Computed values

We ran LDA on Li2LaBiSeS3 (Pm) and found that its mixing enthalpy with respect to P2/m Li2LaBiSe4 and P2/m Li2LaBiS4 is 9.026 meV per atom.
We ran LDA on Li2LaBiSe3S (Pm) and found that its mixing enthalpy with respect to P2/m Li2LaBiSe4 and P2/m Li2LaBiS4 is -4.151 meV per atom.